Computed values

Q: What does revPBE give for B6N5P (R3, rhombohedral) ((0001) biaxial strain, ε = -1.2%)?
A: The hole mass (harmonic mean over directions) is 0.775 m_e.

Task: estimate the BLYP result for KBiO2 (R-3m).
Answer: hole mass (harmonic mean over directions) 2.469 m_e

Task: estimate the LDA result for Be2Zn3SeTe4 (Imm2, orthorhombic).
Answer: hole mass (harmonic mean over directions) 0.252 m_e

Q: What does PBEsol give for Pb3HgSeTe3 (R3m, rhombohedral) (remark: doubtful)?
A: The hole mass (harmonic mean over directions) is 0.174 m_e.

Q: What does r2SCAN give for an ultrathin sheet of GeS (germanium monosulfide) (biaxial strain ε∥ = -2.4%)?
A: The hole mass (harmonic mean over directions) is 0.607 m_e, the energy relative to the unstrained cell is 9.069 meV/atom and the mean in-plane stress, positive in tension is -1.483 N/m.

Task: estimate the AM05 result for SrBi2Ta2O9 (SBT) (I4/mmm, tetragonal) (under 4 GPa pressure).
Answer: hole mass (harmonic mean over directions) 1.477 m_e

Task: estimate the LDA result for BaCaTi2O6 (P4/mmm, tetragonal) (in the unit cell of BaSrTi2O6) (remark: doubtful).
Answer: hole mass (harmonic mean over directions) 1.158 m_e

Q: What does PBE give for HfZrO4 (HZO) (P-4m2, tetragonal) (+2% strain applied along the [110] axis) (remark: doubtful)?
A: The hole mass (harmonic mean over directions) is 1.504 m_e.

Task: estimate the r2SCAN result for magnesium scandium sulfide thiospinel.
Answer: hole mass (harmonic mean over directions) 0.588 m_e

Q: What does r2SCAN give for Sc3GaAl2N6 (Amm2, orthorhombic)?
A: The hole mass (harmonic mean over directions) is 0.419 m_e.

Task: estimate the optB88-vdW+U result for SnZnO2 (P4mm, tetragonal) (under 4.5 GPa pressure).
Answer: hole mass (harmonic mean over directions) 0.562 m_e

Task: estimate the PBE result for CuBiNb2O6 (Pmm2, orthorhombic) (remark: doubtful: the gap is so narrow that the bands may be inverted).
Answer: hole mass (harmonic mean over directions) 0.774 m_e

Q: What does mBJ give for In3AlN4 (Pm) (+1% uniaxial strain along [100])?
A: The hole mass (harmonic mean over directions) is 0.470 m_e.

Task: estimate the PBE result for β-quartz silicon dioxide (remark: doubtful).
Answer: hole mass (harmonic mean over directions) 2.722 m_e

Q: What does RPBE+D3 give for K4Cl3Br (R-3m, rhombohedral) ((0001) biaxial strain, ε = +1%)?
A: The hole mass (harmonic mean over directions) is 2.442 m_e.

Task: estimate the r2SCAN result for Ta3NbN4O4 (Cm, monoclinic) ((100) biaxial strain, ε = -1%) (remark: doubtful).
Answer: hole mass (harmonic mean over directions) 1.161 m_e